{"formula": "gas-phase reaction HfCpCl3 + HOSiH2OSiH2OH → Hf(OSiH2OSiH2OH)CpCl2 + HCl", "case": "second reactant: a molecular model of a pair of neighbouring silanols; surface modeled: silica", "xc": "ωB97X-D3(BJ)", "remark": "the new group bends back onto the metal, which a surface may not allow", "new Hf–O bond length in the first product [angstrom]": 1.97, "Mayer bond order of the new Hf-O bond in the first product": 0.94, "new H–O bond length in the first product [angstrom]": 0.97, "Mayer bond order of the new H-O bond in the first product": 0.88, "partial atomic charge (Hirshfeld) on Hf in product 1 [e]": 0.62}
{"formula": "the third intermediate in the aqueous cleavage of the Hf-O bond of Hf(OSiH3)2(OH)-OSiH3 (a cluster model of a silicate of Hf) by HF2⁻", "case": "3 further explicit waters, etchant at 1 mol/L, a path on which the metal first binds the new group; at this point: with the bond whole and a new group other than water on the metal", "xc": "B3LYP-D4/C-PCM", "internuclear distance of the scissile Hf–O bond to the leaving group [angstrom]": 2.310}
{"formula": "third transition state in the aqueous cleavage of the Hf-O bond of Hf(OSiH3)2(OH)-OSiH3 (a cluster model of a silicate of Hf) by H2O2 (keeping its O-O bond)", "case": "3 further explicit waters, etchant at 1 mol/L, a path on which the metal first binds the new group; at this point: Hf-O breaks", "xc": "B3LYP-D4/C-PCM", "internuclear distance of the scissile Hf–O bond to the leaving group [angstrom]": 2.900, "imaginary frequency (absolute value) [cm-1]": 78}
{"formula": "third transition state in the aqueous cleavage of the Hf-O bond of Hf(OSiH3)2(OH)-OSiH3 (a cluster model of a silicate of Hf) by HCl", "case": "3 further explicit waters, etchant at 1 mol/L, its parts already together, a path on which the metal first binds the new group; at this point: Hf-O breaks", "xc": "B3LYP-D4/C-PCM", "internuclear distance of the scissile Hf–O bond to the leaving group [angstrom]": 2.757, "imaginary frequency (absolute value) [cm-1]": 101}
{"formula": "first reaction intermediate formed when the HF2⁻ ion cleaves the Hf-O bond of Hf(OH)3-OHf(OH)3 (a model cluster for HfO2) in aqueous solution", "case": "6 further explicit waters, etchant at 1 mol/L, a path on which the metal first binds the new group; at this point: with the bond whole and a new group other than water on the metal", "xc": "B3LYP-D4/C-PCM", "internuclear distance of the scissile Hf–O bond to the leaving group [angstrom]": 2.166, "internuclear separation R(Hf–F) of the new bond [angstrom]": 2.026, "∠(new ligand–central atom–leaving group) [degrees]": 93}
{"formula": "second transition state in the aqueous cleavage of the Hf-O bond of Hf(OSiH3)2(OH)-OSiH3 (a cluster model of a silicate of Hf) by HF with H3O⁺", "case": "3 further explicit waters, etchant at 1 mol/L, its parts already together, a path on which the metal first binds the new group; at this point: H transfer", "xc": "B3LYP-D4/C-PCM", "internuclear distance of the scissile Hf–O bond to the leaving group [angstrom]": 2.170, "imaginary frequency (absolute value) [cm-1]": 486}
{"formula": "first TS of aqueous Hf-O scission in HfF3-OHf(OH)3 (HfO2 cluster model) by H2O2, its O-O bond preserved", "case": "3 further explicit waters, etchant at 1 mol/L, a path on which the metal first binds the new group; at this point: Hf-O forms", "xc": "B3LYP-D4/C-PCM", "internuclear distance of the scissile Hf–O bond to the leaving group [angstrom]": 2.148, "imaginary frequency (absolute value) [cm-1]": 73, "Hf···O distance for the bond being formed [angstrom]": 3.538, "angle θ between the incipient bond and the bond to the leaving group (LG) [degrees]": 77}